Simulation summary

- hcp Fe (P63/mmc), Ru substituting for Fe, 1 in 36: r2SCAN (remark: doubtful) net spin magnetic moment per cell 90.11 Bohr magnetons
- TiCdO3 (Pmc21, no. 26), vanadium substituting for titanium, substituted fraction x = 1/8: LDA net spin magnetic moment per cell 1 Bohr magnetons, largest on-site spin moment 0.940 Bohr magnetons
- VTa2O6 (P-31m, no. 162), neutral interstitial hydrogen atom, 27-atom host supercell: PBEsol (remark: doubtful: the moment doesn't fit the electron count, so bands are partly filled on this k-mesh) net spin magnetic moment per cell 9.331 Bohr magnetons, largest on-site spin moment 2.264 Bohr magnetons
- MnCs2F5 (P4/mmm, no. 123), cobalt substituting for manganese, substituted fraction x = 1/4: MS1 (remark: not the ground state; doubtful: the moment doesn't fit the electron count, so bands are partly filled on this k-mesh) net spin magnetic moment per cell 14.39 Bohr magnetons, largest on-site spin moment 3.546 Bohr magnetons
- pyrochlore In2Ge2O7, gallium substituting for germanium, substituted fraction x = 1/8: mBEEF net spin magnetic moment per cell 1 Bohr magnetons, largest on-site spin moment 0.071 Bohr magnetons
- BaLiOH (P4/nmm, no. 129), magnesium substituting for lithium, substituted fraction x = 1/8: HSE06 (remark: doubtful) net spin magnetic moment per cell 0.000 Bohr magnetons, largest on-site spin moment 0.000 Bohr magnetons
- FeBa3O4 (R-3c, no. 167), neutral interstitial argon atom, 32-atom host supercell: r2SCAN net spin magnetic moment per cell 16 Bohr magnetons, largest on-site spin moment 3.229 Bohr magnetons
- ordered NaAlS0.5Se1.5 (C2, no. 5), tin substituting for aluminum, substituted fraction x = 1/8: LDA (remark: doubtful) net spin magnetic moment per cell 0.335 Bohr magnetons, largest on-site spin moment 0.070 Bohr magnetons
- SbTaO4 (Pnna, no. 52), tungsten substituting for tantalum, substituted fraction x = 1/8: PBEsol (remark: doubtful: the moment doesn't fit the electron count, so bands are partly filled on this k-mesh) net spin magnetic moment per cell 0.556 Bohr magnetons, largest on-site spin moment 0.212 Bohr magnetons
- eulytine-type Bi4Ge3O12, palladium substituting for germanium, substituted fraction x = 1/6: HLE17 net spin magnetic moment per cell 2.014 Bohr magnetons, largest on-site spin moment 0.689 Bohr magnetons
- ordered Hg0.4Zn0.6S0.6Se0.4 (R3m, no. 160), neutral native zinc interstitial, 40-atom host supercell: LDA net spin magnetic moment per cell 0.000 Bohr magnetons, largest on-site spin moment 0.000 Bohr magnetons
- ordered Mg0.5Zn0.5O (Pmc21, no. 26), neutral missing magnesium atom (site 1 of 2), 32-atom host supercell: r2SCAN+rVV10 net spin magnetic moment per cell 2 Bohr magnetons, largest on-site spin moment 0.469 Bohr magnetons
- AmRbCO5 (P63/mmc, no. 194), hafnium substituting for americium, substituted fraction x = 1/6: PBEsol net spin magnetic moment per cell 19 Bohr magnetons, largest on-site spin moment 3.214 Bohr magnetons
- Ag3CrS4 (I-42m, no. 121), neutral missing chromium atom, 32-atom host supercell: HISS (remark: doubtful: the cells may be in different spin or electronic states, so their differences needn't come from the stated change) net spin magnetic moment per cell 2 Bohr magnetons
- cubic antiperovskite Ca3GeO, titanium substituting for calcium, substituted fraction x = 1/24: r2SCAN net spin magnetic moment per cell 2 Bohr magnetons, largest on-site spin moment 1.400 Bohr magnetons
- AlK3O3 (C2/m, no. 12), neutral missing potassium atom (site 2 of 3), 28-atom host supercell: TASK net spin magnetic moment per cell 1 Bohr magnetons, largest on-site spin moment 0.160 Bohr magnetons
- Bi2Si3O9 (P63/m, no. 176), strontium substituting for bismuth, substituted fraction x = 1/4: PBEsol net spin magnetic moment per cell 0.968 Bohr magnetons, largest on-site spin moment 0.138 Bohr magnetons
- Al2GaBAs4 (R3m, no. 160), neutral missing aluminum atom (site 1 of 2), 32-atom host supercell: r2SCAN (remark: doubtful: the moment doesn't fit the electron count, so bands are partly filled on this k-mesh) net spin magnetic moment per cell 1.212 Bohr magnetons, largest on-site spin moment 0.371 Bohr magnetons
- V2O5 (Cc, no. 9), neutral interstitial hydrogen atom, 28-atom host supercell: PBEsol (remark: doubtful: the moment doesn't fit the electron count, so bands are partly filled on this k-mesh) net spin magnetic moment per cell 0.704 Bohr magnetons, largest on-site spin moment 0.122 Bohr magnetons
- LaOH (R-3m, no. 166), neutral missing lanthanum atom, 24-atom host supercell: r2SCAN net spin magnetic moment per cell 1 Bohr magnetons, largest on-site spin moment 0.062 Bohr magnetons
- B6P5As (Cm, no. 8), neutral missing phosphorus atom (site 4 of 5), 24-atom host supercell: rev-vdW-DF2 net spin magnetic moment per cell 0.999 Bohr magnetons, largest on-site spin moment 0.304 Bohr magnetons
- SnCdK2 (Cmcm, no. 63), neutral tin antisite on the cadmium site, 32-atom host supercell: r2SCAN (remark: doubtful: the moment doesn't fit the electron count, so bands are partly filled on this k-mesh) net spin magnetic moment per cell 1.246 Bohr magnetons, largest on-site spin moment 0.178 Bohr magnetons
- WO3 (P63cm, no. 185), nitrogen substituting for oxygen (next to 1 W), substituted fraction x = 1/18: r2SCAN net spin magnetic moment per cell 1 Bohr magnetons, largest on-site spin moment 0.543 Bohr magnetons
- ordered Rb0.5Na0.5MgP (P4mm, no. 99), neutral missing rubidium atom, 24-atom host supercell: AM05 (remark: doubtful: the moment doesn't fit the electron count, so bands are partly filled on this k-mesh) net spin magnetic moment per cell 0.636 Bohr magnetons, largest on-site spin moment 0.040 Bohr magnetons
- Ba3LaRu2O9 (P63/mmc), Rh substituting for Ru, 1 in 4: r2SCAN (remark: doubtful: the cells may be in different spin or electronic states, so their differences needn't come from the stated change) net spin magnetic moment per cell 7 Bohr magnetons, largest on-site spin moment 1.485 Bohr magnetons
- AmCl3 (P63/m), neutral Li interstitial, 24-atom cell: HSE06 net spin magnetic moment per cell 37 Bohr magnetons, largest on-site spin moment 5.924 Bohr magnetons
- VCsS2O8 (P-3, no. 147), neutral vanadium antisite on the sulfur site, 36-atom host supercell: r2SCAN net spin magnetic moment per cell 5 Bohr magnetons, largest on-site spin moment 1.543 Bohr magnetons
- ordered Mg0.25Cd0.75S0.5Se0.5 (Fmm2, no. 42), arsenic substituting for sulfur, substituted fraction x = 1/8: PBEsol net spin magnetic moment per cell 0.999 Bohr magnetons, largest on-site spin moment 0.307 Bohr magnetons
- powellite (MoCaO4), sodium substituting for calcium, substituted fraction x = 1/8: r2SCAN+rVV10 net spin magnetic moment per cell 0.994 Bohr magnetons, largest on-site spin moment 0.056 Bohr magnetons
- Pb2AlNaO6 (R3, no. 146), neutral missing lead atom (site 1 of 2), 40-atom host supercell: HLE17 net spin magnetic moment per cell 4.005 Bohr magnetons, largest on-site spin moment 0.687 Bohr magnetons
- Zn2SnSiN4 (Pmn21), Bi substituting for Si, 1 in 4: LDA net spin magnetic moment per cell 0.926 Bohr magnetons, largest on-site spin moment 0.186 Bohr magnetons
- CaMgGe (P31m), neutral Ge vacancy (next to 3 Ca and 6 Mg), 27-atom cell: r2SCAN (remark: doubtful: the moment doesn't fit the electron count, so bands are partly filled on this k-mesh) net spin magnetic moment per cell 0.518 Bohr magnetons, largest on-site spin moment 0.030 Bohr magnetons